Computed values

When V5RhAl2 [P-4m2, #115] is calculated with r²SCAN+SOC, the atomic volume is 13.5 A^3/atom.
When YAlO2S [P4mm] (on the lattice of BiAlO2S) is calculated with HISS (remark: without LO-TO splitting), the maximum zone-center phonon frequency (no LO-TO splitting) is 600 cm^-1.